First-principles data

Cu4CdZnGe2O8 (space group P2/c) / DFT-r2SCAN (remark: no self-trapped carrier was found) / E_ST (hole): 0.00 eV
MgSn(BO3)2 (space group R-3) / DFT-r2SCAN / E_ST (hole): 0.69 eV / depth of the hole polaron level: 1.94 eV / O-centered hole polaron level depth: 1.94 eV
Cs9Rb10In(N3)20 (space group P1) / r2SCAN+rVV10 / E_ST (hole): 1.19 eV / depth of the hole polaron level: 2.56 eV
Tl2TaF7 (space group P21/c) / DFT-r2SCAN / E_ST (hole): 1.66 eV / depth of the hole polaron level: 3.62 eV
Na2GeS3 (space group P2_1/c) / r2SCAN+rVV10 / E_ST (hole): 0.19 eV / depth of the hole polaron level: 0.79 eV
Rb2NaInF6 (space group Fm-3m) / DFT-r2SCAN / E_ST (hole): 1.68 eV / depth of the hole polaron level: 4.66 eV
Ba6In2Al10O23(O2) (space group C2) / DFT-r2SCAN / E_ST (hole): 1.48 eV / depth of the hole polaron level: 3.42 eV
Li2Ca2IF5 (space group P4/nmm) / r2SCAN+rVV10 / E_ST (hole): 0.46 eV / depth of the hole polaron level: 1.36 eV / activation energy for hole hopping: 0.01 eV
Na2Se2O5 (space group P21/m) / DFT-r2SCAN / E_ST (hole): 0.60 eV / depth of the hole polaron level: 1.64 eV
MgZnO2 (space group P4/nmm) / DFT-r2SCAN / E_ST (hole): 0.10 eV / depth of the hole polaron level: 1.31 eV
SnF3 (space group C2/c) / DFT-r2SCAN / E_ST (hole): 1.51 eV / depth of the hole polaron level: 3.07 eV
Cs8(NO2)(N3)7 (space group Pmm2) / DFT-r2SCAN / E_ST (hole): 1.47 eV / depth of the hole polaron level: 2.99 eV
ScTa3O9 (space group Pmc21) / DFT-r2SCAN / E_ST (hole): 0.68 eV / depth of the hole polaron level: 1.92 eV
AlPS4 (space group P-42c) / r2SCAN+rVV10 (remark: no self-trapped carrier was found) / E_ST (hole): 0.00 eV
K15NaZn8Ge8O31(O2) (space group P1) / DFT-r2SCAN / E_ST (hole): 1.41 eV / depth of the hole polaron level: 2.92 eV
InAlBr4 (space group Pnna) / DFT-r2SCAN / E_ST (hole): 0.81 eV / depth of the hole polaron level: 2.08 eV
orthorhombic Y2Mo3O12 (space group Pbcn) / DFT-r2SCAN / E_ST (hole): 0.71 eV / depth of the hole polaron level: 1.76 eV
CsRbTe2O2F10 (space group P1) / DFT-r2SCAN / E_ST (hole): 1.48 eV / depth of the hole polaron level: 3.00 eV
Na3Li2NbO4(O2) (space group C2/c) / DFT-r2SCAN / E_ST (hole): 1.52 eV / depth of the hole polaron level: 3.13 eV
NaAlO2 (space group Cm) / DFT-r2SCAN / E_ST (hole): 1.12 eV / depth of the hole polaron level: 2.37 eV
Al2Ge2O7 (space group C2/c) / DFT-r2SCAN / E_ST (hole): 0.99 eV / depth of the hole polaron level: 2.95 eV
K4Zn3H2F8 (space group I4/mmm) / DFT-r2SCAN / E_ST (hole): 1.10 eV / depth of the hole polaron level: 2.49 eV
KSbF5 (space group P1) / r2SCAN+rVV10 / E_ST (hole): 1.34 eV / depth of the hole polaron level: 2.86 eV
Te24O49 (space group P1) / r2SCAN+rVV10 / E_ST (hole): 1.01 eV / depth of the hole polaron level: 2.14 eV